First-principles data

Formula & Symmetry & Functional & Cell volume per atom [Å3/atom] \\
\hline
monoclinic Cs$_2$RbTe$_2$ & C2/m & r²SCAN+rVV10 & 51 \\
tetragonal YPt$_2$Ga$_2$ & I4/mmm & r2SCAN meta-GGA & 18 \\
LaMgSi & P4/nmm & DFT (PBE) & 24 \\
orthorhombic RbFeZnAs$_2$ & Cmme & r²SCAN+rVV10 & 23 \\
tetragonal CeHf$_2$O$_6$ & P4$_2$/mnm & DFT (PBE) & 14 \\
trigonal Gd$_2$NH$_2$ & P-3m1 & r2SCAN meta-GGA & 13 \\
trigonal Bi$_4$SnTe$_7$ & P3m1 & r²SCAN+rVV10 & 35 \\
tetragonal NdMn$_4$Al$_8$ & I4/mmm & r2SCAN meta-GGA & 16 \\